Computed values

- Zn at the Mo(110)/α-quartz SiO2(0001) coincidence interface with O-terminated SiO2, one solute atom per 1.19 nm², matched at 17:6 surface cells, rotated by 4.7°, SiO2 strained by -0.9% and -4.3%: PBEsol (remark: the same calculation in r2SCAN missed its lab check; an idealized interface, with no sites tried inside the SiO2; the partner has distorted; the conductor would break within itself first; the fracture surfaces are metastable; the bare oxygen-rich face may have a lower form) change in Griffith work of interfacial separation per solute atom (Rice-Wang, negative if embrittling), solute on the molybdenum fracture surface -1.48 eV
- Ar solute at the CSL-matched Cu(111)‖Ru(0001) interface, one solute atom per 0.72 nm², matched at 13:12 surface cells, rotated by 16.1°, Ru strained by -2.7% and -2.7%: r2SCAN (remark: this method missed its lab check; an idealized interface, with no sites tried inside the Ru; the conductor would break within itself first) change in Griffith work of interfacial separation per solute atom (Rice-Wang, negative if embrittling), solute on the ruthenium fracture surface -5.49 eV, change in the Griffith work of interfacial separation due to the solute (solute on the Ru fracture surface) -1.22 J/m2
- W substituting for Al at the Σ9 (221)[1-10] symmetric tilt grain boundary in CsCl-type NiAl, one solute atom per 0.74 nm²: RPBE (remark: not checked against measurements; the cut leaves faces that lie above the crystal's plain ones) change in ideal work of separation per segregant atom, Rice-Wang thermodynamic model, segregant at its most favourable site on either fracture surface (negative if embrittling) 0.12 eV
- Sn_Al at the Al-terminated θ-CuAl2(001)/TiN(001) coincidence interface, one solute atom per 0.72 nm², matched at 1:4 surface cells, rotated by 0°, TiN strained by 0.3% and 0.3%: RPBE (remark: the same calculation in r2SCAN missed its lab check; an idealized interface, with no sites tried inside the TiN) Rice-Wang embrittlement energy per solute atom, signed negative for embrittlers and positive for cohesion enhancers, solute ending up on the TiN fracture surface 0.49 eV
- C impurity at the Σ5 (210)[001] symmetric tilt grain boundary in face-centered cubic Au, one solute atom per 0.76 nm²: PBEsol (remark: only its sign in r2SCAN was checked against measurements) Rice-Wang embrittlement energy per solute atom, signed negative for embrittlers and positive for cohesion enhancers, solute not redistributed after cleavage -0.40 eV
- Ca at the Mo Σ3 (111) symmetric tilt GB with [1-10] tilt axis (bcc), one solute atom per 0.69 nm²: RPBE (remark: only its sign in r2SCAN was checked against measurements) change in ideal work of separation per segregant atom, Rice-Wang thermodynamic model, segregant at its most favourable site on either fracture surface (negative if embrittling) -3.06 eV
- Ru_Co at the Si-terminated CoSi2(111)/Si-terminated 3C-SiC(111) coincidence interface, one solute atom per 1.10 nm², matched at 9:13 surface cells, rotated by 13.9°, SiC strained by 1.5% and 1.5%: RPBE (remark: the same calculation in r2SCAN missed its lab check; an idealized interface, with no sites tried inside the SiC) Rice-Wang embrittlement energy per solute atom, signed negative for embrittlers and positive for cohesion enhancers, solute ending up on the CoSi2 fracture surface 0.21 eV
- interfacial N at coincident Cu(111)/w-AlN(0001) (Al-terminated), one solute atom per 0.72 nm², matched at 13:9 surface cells, rotated by 13.9°, AlN strained by -2.2% and -2.2%: r2SCAN (remark: this method missed its lab check; an idealized interface, with no sites tried inside the AlN; the conductor would break within itself first) change in Griffith work of interfacial separation per solute atom (Rice-Wang, negative if embrittling), solute on the copper fracture surface 1.16 eV, change in the Griffith work of interfacial separation due to the solute (solute on the Cu fracture surface) 0.26 J/m2
- interfacial Mg at coincident Mo(110)/w-AlN(000-1) (N-terminated), one solute atom per 0.84 nm², matched at 6:5 surface cells, rotated by 19.5°, AlN strained by 1.4% and -0.6%: PBEsol (remark: the same calculation in r2SCAN missed its lab check; an idealized interface, with no sites tried inside the AlN) change in Griffith work of interfacial separation per solute atom (Rice-Wang, negative if embrittling), solute on the molybdenum fracture surface -0.25 eV
- Nb substituting for Rh at the Σ3 (111)[1-10] symmetric tilt grain boundary in RhAl with the CsCl structure, one solute atom per 0.61 nm²: r2SCAN (remark: not checked against measurements; the fracture surfaces are metastable) change in ideal work of separation per segregant atom, Rice-Wang thermodynamic model, segregant at its most favourable site on either fracture surface (negative if embrittling) -0.16 eV, change in work of separation per unit area (solute at its most stable site on either fracture surface) -0.04 J/m2, solute segregation energy to the free surface of RhAl, substitutional bulk reference, most favourable site on either fracture surface (negative favours segregation) -1.77 eV
- Ru in place of Ni at the Σ = 5 (210) symmetric tilt grain boundary (tilt axis [001]) in fluorite NiSi2, one solute atom per 1.30 nm²: r2SCAN (remark: not checked against measurements; the cut leaves faces that lie above the crystal's plain ones) Rice-Wang embrittlement energy per solute atom, signed negative for embrittlers and positive for cohesion enhancers, solute not redistributed after cleavage 0.95 eV, change in work of separation per area, solute retained at the site exposed by cleavage 0.12 J/m2, surface binding energy of the solute with respect to a substitutional site in bulk NiSi2, solute left in place on cleavage, negative for binding 0.63 eV
- Sn substituting for Ir at the Σ3 (111)[1-10] symmetric tilt grain boundary in IrAl with the CsCl structure, one solute atom per 0.62 nm²: r2SCAN (remark: not checked against measurements; the fracture surfaces are metastable; the host has moments that may be an artifact) change in ideal work of separation per segregant atom, Rice-Wang thermodynamic model, segregant at its most favourable site on either fracture surface (negative if embrittling) -3.07 eV, change in work of separation per unit area (solute at its most stable site on either fracture surface) -0.79 J/m2, solute segregation energy to the free surface of IrAl, substitutional bulk reference, most favourable site on either fracture surface (negative favours segregation) -6.27 eV